DFT results

Formula & Symmetry & Functional & Sc 3d PDOS at E$_F$ (states/eV/Sc atom) & Zr 4d PDOS at E$_F$ (states/eV/Zr atom) & Ge 4s PDOS at E$_F$ (states/eV/Ge atom) & Ge 4p PDOS at E$_F$ (states/eV/Ge atom) \\
\hline
Sc$_2$Zr$_3$Ge$_4$ & P2$_1$/c, monoclinic & DFT-r2SCAN & 0.81 & 0.99 & 0.008 & 0.10 \\